First-principles data

1. La₂MnN₃ (#71): r²SCAN 2p-projected electron count per N site in the occupied bands 4.0, VBM-referenced center of mass of the occupied N 2p partial DOS -2.06 eV
2. Cu₂PS₄ (#121): r²SCAN 3d-projected electron count per Cu site in the occupied bands 9.6, occupied Cu 3d band centre relative to EF -2.19 eV, 3p-projected electron count per P site in the occupied bands 2.8, 3p-projected electron count per S site in the occupied bands 4.6, occupied S 3p band centre relative to EF -3.50 eV
3. LaFeCo₃B (#191): r²SCAN 3d-projected electron count per Co site in the occupied bands 7.8, occupied Co 3d band centre relative to EF -1.93 eV, 2p-projected electron count per B site in the occupied bands 2.7, occupied B 2p band centre relative to EF -3.87 eV
4. Tl₂CuCdBr₅ (#36): r2SCAN+rVV10 6s-projected electron count per Tl site in the occupied bands 2.0, VBM-referenced center of mass of the occupied Tl 6s partial DOS -4.70 eV, 6p-projected electron count per Tl site in the occupied bands 0.9, 3d-projected electron count per Cu site in the occupied bands 9.9, VBM-referenced center of mass of the occupied Cu 3d partial DOS -0.82 eV, 4d-projected electron count per Cd site in the occupied bands 10
5. Y₂WO₃(SeO₃)₃ (#2): r²SCAN 4d-projected electron count per Y site in the occupied bands 1.1, VBM-referenced center of mass of the occupied Y 4d partial DOS -3.41 eV, 5d-projected electron count per W site in the occupied bands 3.1, VBM-referenced center of mass of the occupied W 5d partial DOS -4.14 eV, 4p-projected electron count per Se site in the occupied bands 2.1, VBM-referenced center of mass of the occupied Se 4p partial DOS -4.84 eV
6. BiMgO₂F (#11): r²SCAN 2p-projected electron count per F site in the occupied bands 5.8, VBM-referenced center of mass of the occupied F 2p partial DOS -2.94 eV
7. FrMnHP₃O₁₀ (#5): r2SCAN+U 3d-projected electron count per Mn site in the occupied bands 4.8, VBM-referenced center of mass of the occupied Mn 3d partial DOS -3.53 eV, 1s-projected electron count per H site in the occupied bands 0.4, VBM-referenced center of mass of the occupied H 1s partial DOS -8.01 eV, 3p-projected electron count per P site in the occupied bands 1.1, VBM-referenced center of mass of the occupied P 3p partial DOS -6.08 eV
8. BaSrIn₄ (#44): r²SCAN 5p-projected electron count per Ba site in the occupied bands 5.9, occupied Ba 5p band centre relative to EF -14.25 eV, 5s-projected electron count per In site in the occupied bands 1.2, occupied In 5s band centre relative to EF -5.86 eV, 5p-projected electron count per In site in the occupied bands 2.5, occupied In 5p band centre relative to EF -2.48 eV
9. Y₂InSe (#166): r2SCAN+rVV10 4d-projected electron count per Y site in the occupied bands 2.1, occupied Y 4d band centre relative to EF -2.67 eV, 5s-projected electron count per In site in the occupied bands 1.2, occupied In 5s band centre relative to EF -5.48 eV, 5p-projected electron count per In site in the occupied bands 2.3, occupied In 5p band centre relative to EF -1.63 eV
10. Sc4RhTe (Pnma): r²SCAN 5p-projected electron count per Te site in the occupied bands 4.6, occupied Te 5p band centre relative to EF -4.49 eV
11. CaCo₃Ga₂ (#191): r²SCAN 3d-projected electron count per Co site in the occupied bands 7.8, occupied Co 3d band centre relative to EF -2.42 eV, 4s-projected electron count per Ga site in the occupied bands 1.3, occupied Ga 4s band centre relative to EF -7.01 eV, 4p-projected electron count per Ga site in the occupied bands 2.7, occupied Ga 4p band centre relative to EF -3.36 eV
12. ZrTiAs₂ (#186): r²SCAN 4p-projected electron count per As site in the occupied bands 3.8, occupied As 4p band centre relative to EF -3.75 eV
13. Cs₄InBr₇ (#5): r2SCAN+rVV10 5p-projected electron count per Cs site in the occupied bands 6.0, VBM-referenced center of mass of the occupied Cs 5p partial DOS -7.02 eV, 5s-projected electron count per In site in the occupied bands 0.9, VBM-referenced center of mass of the occupied In 5s partial DOS -6.21 eV, 5p-projected electron count per In site in the occupied bands 1.5, 4p-projected electron count per Br site in the occupied bands 5.6
14. Ca₅CrN₅ (#57): r²SCAN 3d-projected electron count per Cr site in the occupied bands 4.3, VBM-referenced center of mass of the occupied Cr 3d partial DOS -4.37 eV, 2p-projected electron count per N site in the occupied bands 4.6, VBM-referenced center of mass of the occupied N 2p partial DOS -3.32 eV
15. Ir₂VGa (#139): r²SCAN 4p-projected electron count per Ga site in the occupied bands 2.5, occupied Ga 4p band centre relative to EF -4.61 eV
16. Y₄PdAl (#15): r²SCAN 4d-projected electron count per Y site in the occupied bands 2.0, occupied Y 4d band centre relative to EF -1.39 eV, 4d-projected electron count per Pd site in the occupied bands 9.2, occupied Pd 4d band centre relative to EF -3.70 eV, 3p-projected electron count per Al site in the occupied bands 2.6, occupied Al 3p band centre relative to EF -1.49 eV